{"formula": "H3PO4-mediated Si–O bond scission in the SiO2 model cluster Si(OH)F2-OSiH3 in water", "case": "no further explicit waters, etchant at 1 mol/L, associative path", "xc": "DLPNO-CCSD(T)/CBS//B3LYP-D4 plus ωB97M-V/SMD solvation", "remark": "this method missed its lab check", "Gibbs energy of the product complex relative to the separated reactants (25 °C) [kJ/mol]": 38.3}
{"formula": "zinc-blende gallium arsenide", "case": "Ga vacancy neighboring Te incorporated on the As sublattice (VGa–TeAs), charge 0, spin 1, about C3v symmetry, nucleus: Te with 3 Ga at 2.64 Å, part of the defect, 3.68 Å from the atom with the most spin", "xc": "PBEsol on HSE06 geometries", "remark": "the ground state is unsure; probably depends on the cell's size", "net spin on the atom (in its Voronoi cell) [electrons]": 0.019}